Computed values

Compound  Space group  System  Theory  Reflectance at 589 nm [%]  Refractive index at 589 nm  Extinction coefficient at 589 nm  Refractive index at 193 nm  Extinction coefficient at 193 nm
Al$_2$Co$_3$Ga  I4/mmm, #139  ordered, space group I4/mmm, 67% unlike pairs  N12  49.87  2.705  2.803  2.586  2.507